Computed values

gas-phase reaction C2H6 → C2H4 + H2
functional: CCSD(T)//PBE0-D3(BJ)
remark: not checked against measurements
ΔH<sub>rxn</sub> at 298 K: 136.9 kJ/mol

gas-phase reaction Ru(chd)(CO)2 + Si(NH2)(OSiH3)3 → RuH(NHSi(OSiH3)3)(chd)(CO)2, second reactant: a molecular model of an amino group on oxide; surface modeled: silicon oxynitride; chd: 1,3-cyclohexadiene
functional: ωB97M-V//ωB97X-D3(BJ)
remark: not checked against measurements; the pair has a much lower bound form, so the molecule may stay on the site instead; a species has a lower, rearranged form; the path may end in a higher isomer of the product
heat of reaction ΔH at 298 K: -10.7 kJ/mol
ΔG<sub>r</sub> at 1 bar and 100 °C: 72.3 kJ/mol
ΔG<sub>r</sub> at 1 bar and 200 °C: 95.2 kJ/mol
ΔG<sub>r</sub> at 1 bar and 300 °C: 117.9 kJ/mol
ΔG<sub>r</sub> at 1 bar and 400 °C: 140.6 kJ/mol

homogeneous gas-phase protolytic reaction between TaCl<sub>5</sub> and CH<sub>3</sub>OH producing Ta(CH<sub>3</sub>O)Cl<sub>4</sub> and HCl
functional: CCSD(T)//ωB97X-D3(BJ)
remark: the same calculation in ωB97M-V missed its lab check on transition metals' reaction enthalpies
heat of reaction ΔH at 298 K: -41.5 kJ/mol

the gas-phase reaction GeH3(NiPr2) → GeH2 + HNiPr2
functional: ωB97M(2)//PBE0-D3(BJ)
remark: not checked against measurements
heat of reaction at 298 K (ΔH, negative if exothermic): 141.7 kJ/mol

gas-phase reaction AlMe2Cl + H2O → AlMeCl(OH) + CH4
functional: r²SCAN-D4//PBE0-D3(BJ)
remark: not checked against measurements
heat of reaction at 298 K (ΔH, negative if exothermic): -142.3 kJ/mol

gas-phase silyl group transfer between Zn(C<sub>2</sub>H<sub>5</sub>)<sub>2</sub> and Si<sub>2</sub>H<sub>6</sub> producing Zn(C<sub>2</sub>H<sub>5</sub>)(SiH<sub>3</sub>) and SiH<sub>3</sub>CH<sub>2</sub>CH<sub>3</sub>
functional: PW6B95-D3(BJ)//ωB97X-D3(BJ)
remark: not checked against measurements
heat of reaction ΔH at 298 K: -43.7 kJ/mol

gas-phase reaction SiF3CH3 → SiF2CH2 + HF
functional: r²SCAN-D4//PBE0-D3(BJ)
remark: not checked against measurements
ΔH<sub>rxn</sub> at 298 K: 435.7 kJ/mol

ligand redistribution Sn(CH<sub>3</sub>)<sub>4</sub>(g) + AlH<sub>3</sub>(g) → SnH(CH<sub>3</sub>)<sub>3</sub>(g) + AlH<sub>2</sub>(CH<sub>3</sub>)(g)
functional: ωB97M-V//ωB97X-D3(BJ)
remark: not checked against measurements
heat of reaction ΔH at 298 K: -20.0 kJ/mol
ΔG<sub>r</sub> at 1 bar and 100 °C: -31.8 kJ/mol
ΔG<sub>r</sub> at 1 bar and 200 °C: -34.9 kJ/mol
ΔG<sub>r</sub> at 1 bar and 300 °C: -38.1 kJ/mol
ΔG<sub>r</sub> at 1 bar and 400 °C: -41.2 kJ/mol

the gas-phase reaction GaH2(OEt) → GaH3 + MeCHO
functional: CCSD(T)//PBE0-D3(BJ)
remark: not checked against measurements
heat of reaction at 298 K (ΔH, negative if exothermic): 130.6 kJ/mol

ligand redistribution MoOCl<sub>4</sub>(g) + BH<sub>3</sub>(g) → MoH(O)Cl<sub>3</sub>(g) + BH<sub>2</sub>Cl(g)
functional: PW6B95-D3(BJ)//ωB97X-D3(BJ)
remark: not checked against measurements
heat of reaction ΔH at 298 K: -46.2 kJ/mol

gas-phase reaction Al(OiPr)3 + HF → AlF(OiPr)2 + iPrOH
functional: ωB97M-V//PBE0-D3(BJ)
remark: not checked against measurements
heat of reaction at 298 K (ΔH, negative if exothermic): -42.2 kJ/mol
ΔG (298 K, 1 bar): -58 kJ/mol
ΔG (500 K, 1 bar): -72 kJ/mol
ΔG (700 K, 1 bar): -85 kJ/mol

gas-phase reaction MoOF4 + Si(NH2)4 → MoO(NH2)F3 + SiF(NH2)3, second reactant: a molecular model of an amino group; surface modeled: silicon nitride
functional: PBE0-D3(BJ)//ωB97X-D3(BJ)
remark: not checked against measurements
heat of reaction ΔH at 298 K: -45.2 kJ/mol

gas-phase reaction Ge(NEtMe)4 → GeH(NEtMe)3 + MeN=CHMe
functional: PBE0-D3(BJ)
remark: not checked against measurements
heat of reaction at 298 K (ΔH, negative if exothermic): 106.3 kJ/mol
reaction entropy at 298 K and 1 bar: 213 J/(mol K)

gas-phase protolysis CuCl + (CH3)2NNH2 → Cu(CH3N(CH3)NH) + HCl
functional: ωB97M-V//ωB97X-D3(BJ)
remark: this method missed its lab check on transition metals' reaction enthalpies
heat of reaction ΔH at 298 K: 123.3 kJ/mol
ΔG<sub>r</sub> at 1 bar and 100 °C: 127.5 kJ/mol
ΔG<sub>r</sub> at 1 bar and 200 °C: 128.6 kJ/mol
ΔG<sub>r</sub> at 1 bar and 300 °C: 129.5 kJ/mol
ΔG<sub>r</sub> at 1 bar and 400 °C: 130.4 kJ/mol

the gas-phase reaction HfI4 + SiF(OSiH3)3 → HfFI3 + SiI(OSiH3)3, second reactant: a molecular model of a fluoride; surface modeled: silica
functional: PBE0-D3(BJ)//ωB97X-D3(BJ)
remark: not checked against measurements
heat of reaction ΔH at 298 K: 35.1 kJ/mol

the gas-phase insertion ZrF4 + SiCl2 → Zr(SiCl2F)F3
functional: PBE0-D3(BJ)//ωB97X-D3(BJ)
remark: the same calculation in ωB97M-V missed its lab check on transition metals' reaction enthalpies
heat of reaction ΔH at 298 K: -66.8 kJ/mol